Calculated properties

## thiospinel CuIr2S4, r2SCAN-relaxed structure
HSE06 results
average Fermi velocity: 2.94 ×10⁵ m/s

## bare W(110), reaction BuNH2 → C4H10N* + H* (by C-H scission; BuNH2 = butylamine), 1.13 nm² cell
optB88-vdW//r²SCAN+rVV10 results
remark: r2SCAN+rVV10 missed its lab check on barriers
Ea from the adsorbed state: 0.69 eV
ΔETS (vs. separated reactants): -0.96 eV

## Si in Fd-3m, interstitial N at the perfect screw dislocation, Burgers vector 1/2⟨110⟩, line along ⟨110⟩, core structure: glide set, reconstructed with a double period, one defect per 15.4 Å of line
r²SCAN results
distance between nitrogen and its closest atom in the bulk, charge 0: 1.72 angstrom
Lowdin charge of N, bulk defect in charge state 0: -0.94 e
Hirshfeld moment on the N atom in the bulk crystal (q = 0): 0.04 Bohr magnetons
bulk defect relaxation volume (q = 0): 4.6 Å^3

## amorphous SiO2 with 2.1 OSiMe3 and 2.1 OH per nm², etch step (*O)3Si(OH) + H2O(g) → (*O)2Si(OH)2 + *OH (H2O breaking the Si-O back bond), at the Si that starts bonded to O at 1.60, O at 1.61, O at 1.62 and O at 1.65 Å, whose 1.65 Å bond breaks, 1.45 nm² cell
transition-state theory on r²SCAN+rVV10 results
remark: this method missed its lab check on barriers; a higher saddle may lie on the way; one patch of a glass that a learned potential made; one site of one small amorphous model
log10 of the reaction rate per free site in s⁻¹ from the gas phase at 1 Torr and 25 °C: -14.6
log10 of the reaction rate per free site in s⁻¹ from the gas phase at 1 Torr and 250 °C: -7.5
log10 of the reaction rate per free site in s⁻¹ from the gas phase at 1 Torr and 600 °C: -3.7
log10 of the forward rate constant (s⁻¹) at 25 °C, starting from the adsorbed reactant: -13.3
log10 of the forward rate constant (s⁻¹) at 250 °C, starting from the adsorbed reactant: -2.4
log10 of the forward rate constant (s⁻¹) at 600 °C, starting from the adsorbed reactant: 3.3

## m-ZrO2 (P21/c) with 12.5 cat.% Ce filling consecutive cation layers one by one along the polar phase's a axis, unstrained Zr28Ce4O64 supercell
LDA results
remark: not checked against measurements
calculated energy band gap (counting any defect levels): 2.14 eV

## Ge-I, Mg(i), charge +2, defect conc. 1E20 cm-3, w/o free-carrier scattering
HSE06 (partly with r²SCAN force constants) + T-matrix and Boltzmann transport results
remark: the same calculation in r2SCAN missed its lab check on dopants that give free carriers
mean defect scattering rate of 0.5 THz phonons: 0.0034 ns⁻¹
mean defect scattering rate of 1 THz phonons: 0.073 ns⁻¹
mean defect scattering rate of 1.5 THz phonons: 0.55 ns⁻¹
mean defect scattering rate of 2 THz phonons: 10 ns⁻¹
mean defect scattering rate of 3 THz phonons: 33 ns⁻¹
mean defect scattering rate of 4 THz phonons: 47 ns⁻¹

## the gas-phase reaction AlMeCl2 + NH3 → AlCl2(NH2) + CH4
transition-state theory on ωB97M-V//PBE0-D3(BJ) results
remark: not checked against measurements; the barrier from the reactants' complex may be much higher
log10 of the pseudo-first-order rate constant in s⁻¹ at 100 Pa of co-reactant and 200 °C: 0.2
log10 of the pseudo-first-order rate constant in s⁻¹ at 100 Pa of co-reactant and 300 °C: 0.6
log10 of the pseudo-first-order rate constant in s⁻¹ at 100 Pa of co-reactant and 400 °C: 0.9

## reaction Ti(CH3CH(CH3)O)4(NH3)* → Ti(CH3CH(CH3)OH)(CH3CH(CH3)O)3(NH2)* on N/Ti-terminated TiN(100)
optB88-vdW//rev-vdW-DF2 results
remark: this method puts whole depositions too far uphill
surface reaction energy ΔE, each adsorbate in its own cell: 0.68 eV